| Compound | Symmetry | Functional | Remark | Result |
|---|---|---|---|---|
| Ga3AgRh2 | #123 | SevenNet-l3i5 (machine-learned potential) | doubtful: it relaxed to a cell whose proportions differ from the given one's by over 8% | single-crystal elastic constant C11 151.5 GPa; single-crystal elastic constant C12 124.0 GPa; single-crystal elastic constant C13 124.2 GPa; single-crystal elastic constant C33 162.3 GPa; single-crystal elastic constant C44 -36.85 GPa |
| ZnSr3O4 | #121 | SevenNet-0 (machine-learned potential) | doubtful: the cell is unstable against strain in DFT | single-crystal elastic constant C11 161.6 GPa; single-crystal elastic constant C12 59.03 GPa; single-crystal elastic constant C13 48.34 GPa; single-crystal elastic constant C33 34.61 GPa; single-crystal elastic constant C44 15.26 GPa |
| MgHgF4 | P4/mmm | DFT (PBEsol) | doubtful: the cell is unstable against strain in DFT | single-crystal elastic constant C11 124.5 GPa; single-crystal elastic constant C12 103.5 GPa; single-crystal elastic constant C13 70.18 GPa; single-crystal elastic constant C33 226.8 GPa; single-crystal elastic constant C44 -135.3 GPa |
| Ga2AgAsSe2 | #119 | BEEF-vdW | - | single-crystal elastic constant C11 84.83 GPa; single-crystal elastic constant C12 20.52 GPa; single-crystal elastic constant C13 38.12 GPa; single-crystal elastic constant C33 74.24 GPa; single-crystal elastic constant C44 -0.83 GPa |
| WAg3O3F3 | #146 | PET-OMat-S+D3(BJ) (machine-learned potential) | - | single-crystal elastic constant C11 -16.62 GPa; single-crystal elastic constant C12 85.39 GPa; single-crystal elastic constant C13 -9.10 GPa; single-crystal elastic constant C33 40.88 GPa; single-crystal elastic constant C44 -11.18 GPa |
| BaSe2O6 | #146 | rVV10 | - | single-crystal elastic constant C11 23.81 GPa; single-crystal elastic constant C12 16.33 GPa; single-crystal elastic constant C13 -1.40 GPa; single-crystal elastic constant C33 12.90 GPa; single-crystal elastic constant C44 0.40 GPa; highest phonon frequency at q = 0 for the cell used in the calculation 818.8 1/cm |
| In2AlNSb2 | I-4m2 | DFT-LDA | doubtful: the cell is unstable against strain in DFT | single-crystal elastic constant C11 68.94 GPa; single-crystal elastic constant C12 75.89 GPa; single-crystal elastic constant C13 56.18 GPa; single-crystal elastic constant C33 78.91 GPa; single-crystal elastic constant C44 26.22 GPa |
| SnZn3S4 | #121 | DFT (PBEsol) | doubtful: the cell is unstable against strain in DFT | single-crystal elastic constant C11 82.53 GPa; single-crystal elastic constant C12 57.48 GPa; single-crystal elastic constant C13 56.93 GPa; single-crystal elastic constant C33 73.12 GPa; single-crystal elastic constant C44 -33.43 GPa |
| NiCo5 | #123 | HSE06 hybrid DFT | doubtful: the run may have ended in a false, metastable or unconverged electronic or spin state | single-crystal elastic constant C11 103.1 GPa; single-crystal elastic constant C12 32.39 GPa; single-crystal elastic constant C13 151.7 GPa; single-crystal elastic constant C33 241.6 GPa; single-crystal elastic constant C44 116.6 GPa |
| MnRuAuAl | F-43m | HSE06 hybrid DFT | doubtful: the cell is unstable against strain in DFT | single-crystal elastic constant C11 156.8 GPa; single-crystal elastic constant C12 170.3 GPa; single-crystal elastic constant C44 97.23 GPa |
| SrBeSi2As4 | I-4 | PET-MAD-S 1.6 (machine-learned potential) | - | single-crystal elastic constant C11 95.96 GPa; single-crystal elastic constant C12 52.83 GPa; single-crystal elastic constant C13 43.74 GPa; single-crystal elastic constant C33 37.06 GPa; single-crystal elastic constant C44 20.94 GPa |
| MnPt3Ga2 | P-3m1 | SevenNet-0 (machine-learned potential) | not the ground state | single-crystal elastic constant C11 193.7 GPa; single-crystal elastic constant C12 202.3 GPa; single-crystal elastic constant C13 140.9 GPa; single-crystal elastic constant C33 179.5 GPa; single-crystal elastic constant C44 0.05 GPa |
| CsKNb2O6 | R3m | optPBE-vdW | doubtful: the cell is unstable against strain in DFT | single-crystal elastic constant C11 163.2 GPa; single-crystal elastic constant C12 50.93 GPa; single-crystal elastic constant C13 19.67 GPa; single-crystal elastic constant C33 166.0 GPa; single-crystal elastic constant C44 15.30 GPa |
| AgFeCa2O6 | #148 | CHGNet 0.3.0 (machine-learned potential) | doubtful: the cell is unstable against strain in DFT | single-crystal elastic constant C11 128.2 GPa; single-crystal elastic constant C12 168.0 GPa; single-crystal elastic constant C13 84.13 GPa; single-crystal elastic constant C33 139.4 GPa; single-crystal elastic constant C44 -12.22 GPa |
| Ga2Sr3Se6 | #139 | SevenNet-0 (machine-learned potential) | - | single-crystal elastic constant C11 44.18 GPa; single-crystal elastic constant C12 48.41 GPa; single-crystal elastic constant C13 28.43 GPa; single-crystal elastic constant C33 74.15 GPa; single-crystal elastic constant C44 8.71 GPa |
| Pt3C | R-3c | MACE-MPA-0 (machine-learned potential) | - | single-crystal elastic constant C11 218.3 GPa; single-crystal elastic constant C12 220.8 GPa; single-crystal elastic constant C13 211.3 GPa; single-crystal elastic constant C33 271.2 GPa; single-crystal elastic constant C44 71.19 GPa; highest phonon frequency at q = 0 for the cell used in the calculation 400.6 1/cm |
| Cu2BiLaO2Te2 | #99 | r2SCAN meta-GGA | - | single-crystal elastic constant C11 140.8 GPa; single-crystal elastic constant C12 43.39 GPa; single-crystal elastic constant C13 50.12 GPa; single-crystal elastic constant C33 89.76 GPa; single-crystal elastic constant C44 -115.3 GPa |
| Zr5Ta | P-62m | DFT (PBEsol) | doubtful: the cell is unstable against strain in DFT | single-crystal elastic constant C11 -27.61 GPa; single-crystal elastic constant C12 259.2 GPa; single-crystal elastic constant C13 87.19 GPa; single-crystal elastic constant C33 189.6 GPa; single-crystal elastic constant C44 12.00 GPa |
| Al2CN2O2 | P63/mmc | DFT (PBEsol) | doubtful: the cell is unstable against strain in DFT | single-crystal elastic constant C11 275.0 GPa; single-crystal elastic constant C12 132.6 GPa; single-crystal elastic constant C13 18.89 GPa; single-crystal elastic constant C33 28.93 GPa; single-crystal elastic constant C44 -5.73 GPa |
| ZrPdNiSn | F-43m | SevenNet-0 (machine-learned potential) | - | single-crystal elastic constant C11 127.1 GPa; single-crystal elastic constant C12 143.3 GPa; single-crystal elastic constant C44 16.49 GPa |
| InK2F5 | #123 | DFT (PBEsol) | doubtful: the cell is unstable against strain in DFT | single-crystal elastic constant C11 31.47 GPa; single-crystal elastic constant C12 4.12 GPa; single-crystal elastic constant C13 6.80 GPa; single-crystal elastic constant C33 111.3 GPa; single-crystal elastic constant C44 -6.92 GPa |
| NbTl2IO6 | #160 | SevenNet-l3i5 (machine-learned potential) | - | single-crystal elastic constant C11 73.95 GPa; single-crystal elastic constant C12 32.43 GPa; single-crystal elastic constant C13 14.36 GPa; single-crystal elastic constant C33 70.94 GPa; single-crystal elastic constant C44 9.44 GPa; highest phonon frequency at q = 0 for the cell used in the calculation 838.1 1/cm |
| CuPtRhTa | #216 | PET-OMat-S (machine-learned potential) | doubtful: the cell is unstable against strain in DFT | single-crystal elastic constant C11 115.2 GPa; single-crystal elastic constant C12 269.9 GPa; single-crystal elastic constant C44 95.10 GPa |
| CsNbO3 | R3m | DFT (PBEsol) | doubtful: the cell is unstable against strain in DFT | single-crystal elastic constant C11 156.3 GPa; single-crystal elastic constant C12 47.35 GPa; single-crystal elastic constant C13 15.87 GPa; single-crystal elastic constant C33 164.4 GPa; single-crystal elastic constant C44 9.52 GPa |
| In2Au2Ca | #139 | PET-OMat-S (machine-learned potential) | - | single-crystal elastic constant C11 50.14 GPa; single-crystal elastic constant C12 68.77 GPa; single-crystal elastic constant C13 54.29 GPa; single-crystal elastic constant C33 88.84 GPa; single-crystal elastic constant C44 11.40 GPa |
| AlSnSe | #129 | MACE-MPA-0 (machine-learned potential) | doubtful: the cell is unstable against strain in DFT | single-crystal elastic constant C11 56.99 GPa; single-crystal elastic constant C12 58.16 GPa; single-crystal elastic constant C13 27.19 GPa; single-crystal elastic constant C33 54.71 GPa; single-crystal elastic constant C44 -6.81 GPa |
| Tl2ZnCl2 | #139 | DFT (PBEsol) | doubtful: the cell is unstable against strain in DFT | single-crystal elastic constant C11 8.82 GPa; single-crystal elastic constant C12 14.99 GPa; single-crystal elastic constant C13 9.34 GPa; single-crystal elastic constant C33 17.64 GPa; single-crystal elastic constant C44 -5.11 GPa |
| HfMnPtRh | F-43m | PET-OMat-S (machine-learned potential) | doubtful: the cell is unstable against strain in DFT | single-crystal elastic constant C11 106.0 GPa; single-crystal elastic constant C12 187.4 GPa; single-crystal elastic constant C44 73.10 GPa |
| AuInPd2 | P4/mmm | PET-OMat-S (machine-learned potential) | - | single-crystal elastic constant C11 129.8 GPa; single-crystal elastic constant C12 141.1 GPa; single-crystal elastic constant C13 113.5 GPa; single-crystal elastic constant C33 184.0 GPa; single-crystal elastic constant C44 50.10 GPa |
| Ag2Zr2Ca | #139 | PET-OMAD-S (machine-learned potential) | - | single-crystal elastic constant C11 52.21 GPa; single-crystal elastic constant C12 86.69 GPa; single-crystal elastic constant C13 60.71 GPa; single-crystal elastic constant C33 114.8 GPa; single-crystal elastic constant C44 19.53 GPa |
| CoAuP | #216 | MACE-MPA-0 (machine-learned potential) | - | single-crystal elastic constant C11 196.4 GPa; single-crystal elastic constant C12 105.9 GPa; single-crystal elastic constant C44 -4.51 GPa |
| ScPdPtSn | F-43m | PET-MAD-S 1.6 (machine-learned potential) | - | single-crystal elastic constant C11 116.3 GPa; single-crystal elastic constant C12 124.3 GPa; single-crystal elastic constant C44 57.47 GPa |